DFT-r2SCAN gives an atomically thin sheet of GeBiSbTe4 (Pm) (2 layers) (remark: doubtful) an electron affinity χ of 5.3 eV.
DFT (LDA) gives the (110) surface of fluorite-type AuIn2 (9.2 Å film) an electron work function of 4.3 eV.
PET-MAD-S 1.6 (machine-learned potential) predicts that the (010) surface of AgGaSSe (Cc) (4.1 Å film) has a γ_surf of 0.3 J/m^2.
DFT-PBEsol predicts that La4Ru2MnFeSi4 (I-42m) (remark: doubtful: it includes the strain energy of another functional's geometry) has a ΔH_mix relative to La2RuFeSi2 (P-4m2) and La2RuMnSi2 (P-4m2) of 3.792 meV atom⁻¹.
DFT (LDA) predicts that a Zn-for-In substitution in silver indium telluride (R-3m) (1 in 7) has an electronic density of states near the Fermi level (within about 0.4 eV) of 0.497 states/eV per atom.
DFT-PBEsol gives ScIn3O6 (R3) a volume of 13 Å³/atom.
DFT-PBEsol predicts that a film, in (0001) orientation, of titanium (about 12 Å thick, with Ta for the outermost Ti) has a mean nearest-neighbour (NN) spacing of 2.622 angstrom, a height difference Δz between the highest and lowest atoms of 10.81 angstrom and a distance from a substituted site to the nearest host atom in the film of 2.609 angstrom.
DFT (LDA) predicts that a neutral Ge vacancy defect in Pt2GeSi (Pmc21) (32-atom cell) has a mean outward NN displacement Δr around the defect of -0.062 angstrom and a greatest distance moved by any host atom of 0.192 angstrom.
DFT-r2SCAN gives a neutral Sb-on-Pt antisite in pyrite-type PtSb2 (Pa-3) (24-atom cell, Sb-rich) an energy of formation of 1.6 eV.
DFT-PBE predicts that a neutral Se vacancy (site 4 of 4) in Cd5Se4Te (Cm) (30-atom cell) has a mean outward NN displacement Δr around the defect of -0.275 angstrom and a greatest distance moved by any host atom of 0.907 angstrom.
PBE+D3(BJ) predicts that NbWS2Se2 (Cm) has a ΔHf of -0.9 eV atom⁻¹.
DFT-PBE predicts that NiRuSi4 (P4/mmm) has a calculated electronic band gap of 0.0 eV.
DFT (LDA) gives the (0001) surface of BaPb3 (R-3m) (14.2 Å film) an electron work function of 3.4 eV.
DFT (LDA) predicts that the (110) surface of zinc-blende gallium antimonide (13.2 Å film) (remark: doubtful: it includes the strain energy of another functional's geometry) has a γ_surf of 0.7 J/m^2.
DFT-PBE predicts that Zr6MnTe2 (P-62m) has an electronic density of states near the Fermi level (within about 0.4 eV) of 0.850 states/eV per atom, a spin polarisation in the vicinity of the Fermi level of -8.37 % and a largest single-site spin moment (m_max) of 1.417 μB.
MS2 gives a neutral Al-on-P antisite in GaAlPSb (R3m) (28-atom cell, from the pure elements) (remark: doubtful: it includes the strain energy of another functional's geometry) an energy of formation of 2.3 eV.
MACE-MPA-0+D3(BJ) (machine-learned potential) gives a neutral Se-on-W antisite defect (site 2 of 3) in W3MoS5Se3 (P3m1) (36-atom cell, from the pure elements) an energy of formation of 4.3 eV.
DFT-PBEsol predicts that the (0001) surface of rhombohedral bismuth (7.7 Å film) (remark: doubtful: it includes the strain energy of another functional's geometry) has a γ_surf of 0.3 J/m^2. As measured, Bi (phase not stated) has a mean surface energy of 0.55 J/m² (523 K, approximate value).
revPBE+D3(BJ) predicts that a S-for-N substitution (next to 3 Ge and 1 Si) in Ge3Si3N8 (R-3m) (1 in 16) (remark: doubtful: it includes the strain energy of another functional's geometry) has a ΔE_sub of 3.5 eV.
DFT-PBEsol gives the (110) surface of HfCu (Pm-3m) (6.8 Å film) a γ_surf of 1.9 J/m^2.
DFT-r2SCAN gives a Sb-for-Sn substitution in rock-salt tin monophosphide (Fm-3m) (1 in 16) an electronic density of states near the Fermi level (within about 0.4 eV) of 0.312 states/eV per atom.
PET-OMAD-S (machine-learned potential) predicts that As substituting for Se (site 1 of 4) in Mo3NbS4Se4 (P3m1) (1 in 12) (remark: doubtful: it includes the strain energy of another functional's geometry) has a ΔE_sub of 1.1 eV.
PBE+D3(BJ) predicts that a neutral Bi-on-Te antisite defect in Bi4Te2Se (R-3m) (28-atom cell) has a mean outward NN displacement Δr around the defect of -0.063 angstrom and a greatest distance moved by any host atom of 0.107 angstrom.
rVV10 gives Pt4O4SeS3 (P3m1) a cell length a of 6.872 angstrom, a unit-cell parameter c of 4.429 angstrom, a theoretical density of 9.348 g/cm^3, a mean nearest-neighbour (NN) spacing of 2.263 angstrom and an average interlayer distance d of 4.429 angstrom.
DFT-PBE predicts that Al4PAs2Sb (R3m) (remark: without LO-TO splitting) has a highest optical phonon frequency at Γ of 423 1/cm.
PBE+D3(BJ) predicts that P substituting for Se (next to 2 Pt and 1 Sn) in SnPtS2Se2 (Pm) (1 in 8) has a ΔE_sub of 0.8 eV.
DFT-PBE gives a neutral H self-interstitial in sodium hydride (I4/mmm) (under +1% of biaxial strain in the (001) plane, 32-atom cell, H-rich) an energy of formation of 1.8 eV.
WC gives a neutral Al vacancy defect (next to 3 C and 2 O) in aluminum monoxycarbide (P-6m2) (32-atom cell) a total spin magnetic moment of the cell of 1 μB and a largest single-site spin moment (m_max) of 0.215 μB.
DFT-r2SCAN predicts that a neutral W vacancy defect (next to 8 Mo) in W4Mo3 (I4/mmm) (35-atom cell) has an electronic density of states near the Fermi level (within about 0.4 eV) of 0.519 states/eV per atom.
revPBE+D3(BJ) predicts that an atomically thin sheet of In2SeS (Cm) (1 layer) (remark: doubtful) has an electron affinity χ of 4.1 eV.
r2SCAN+D3(BJ) gives SbAsO4 (P21/m) an average interlayer distance d of 5.304 angstrom.
DFT-PBEsol gives a neutral In-on-Al antisite defect in InAlO3 (R32) (40-atom cell) a mean outward NN displacement Δr around the defect of 0.163 angstrom and a greatest distance moved by any host atom of 0.227 angstrom.